Computed values

formula	space group	case	method	remark	result
ZnTe	F-43m	Ta substituting for Zn, 1 in 16	DFT (r2SCAN)	-	lattice constant a 6.148 Å; mean distance from the doped site to its 4 nearest neighbours 2.733 Å; change in volume per atom 1.705 %
monoclinic ordered Sn₀.₅Ge₀.₅Se₂	#15	freestanding sheet, 1 monolayer	HSE12	-	calculated band gap 1.3 eV
orthorhombic Au₃Cu₂	#69	-	EAM (force field)	-	volume 15 Å³ per atom
orthorhombic WRuO₄	#65	-	r2SCAN+rVV10	-	density of states within about 0.2 eV of the Fermi level 0.414 states/eV per atom
orthorhombic TaTiCo₆	#25	-	DFT (r2SCAN)	doubtful	volume 12 Å³ per atom
WAlO4	C2/m	Ge substituting for Al, 1 in 6	DFT (LDA)	doubtful: it includes the strain energy of another functional's geometry	substitution energy 4.7 eV
hexagonal Hf₄ZnAlN₂	#187	(11-20) facet, film thickness 6.4 Å	DFT-PBEsol	-	surface energy 2.1 J/m²
rhombohedral CdInPS	#160	(11-20) facet, film thickness 6.2 Å	PET-OMat-S+D3(BJ) (machine-learned potential)	-	surface energy 0.7 J/m²